According to r2SCAN on HSE06 geometries, C on O's site next to Lu on Hf's site in monoclinic HfO2 (space group P21/c) (charge +2, spin 1/2, on the O site with 3 Hf at a mean 2.08 Å, about C1 symmetry, nucleus: Hf with 7 O at 2.08 to 2.20 Å, 2.91 Å from the atom with the most spin) (remark: the isotropic part lacks core polarization) has an A_iso(¹⁷⁷Hf) of 19.8 MHz and a dipolar ¹⁷⁷Hf hyperfine coupling constant T (A∥ = a_iso + 2T) of 2.00 MHz.